Formula	Functional	Remark	Result
ligand-exchange pathway from PtH(CH3)(CO)2 + BH3 to PtH2(CO)2 + BH2CH3 in the gas phase	ωB97M-V//ωB97X-D3(BJ)	not checked against measurements	reaction enthalpy at 298 K -67.0 kJ/mol; Gibbs energy of reaction at 100 °C and 1 bar -73.6 kJ/mol; Gibbs energy of reaction at 200 °C and 1 bar -75.8 kJ/mol; Gibbs energy of reaction at 300 °C and 1 bar -78.0 kJ/mol; Gibbs energy of reaction at 400 °C and 1 bar -80.4 kJ/mol
the gas-phase protolysis Mo((CH3)3CN)2(N(CH3)2)2 + HI → Mo((CH3)3CN)2(N(CH3)2)I + HN(CH3)2	PBE0-D3(BJ)//ωB97X-D3(BJ)	the same calculation in ωB97M-V missed its lab check on transition metals' reaction enthalpies	reaction enthalpy at 298 K -90.4 kJ/mol
gas-phase ligand exchange NiCl2 + CH3CH(CH3)OH → Ni(CH3CH(CH3)O)Cl + HCl	CCSD(T)//ωB97X-D3(BJ)	the same calculation in ωB97M-V missed its lab check on transition metals' reaction enthalpies; a large T1 diagnostic	reaction enthalpy at 298 K 46.9 kJ/mol
the gas-phase ligand exchange TiH3Cl + AlH3 → TiH4 + AlH2Cl	PBE0-D3(BJ)//ωB97X-D3(BJ)	not checked against measurements	reaction enthalpy at 298 K 53.3 kJ/mol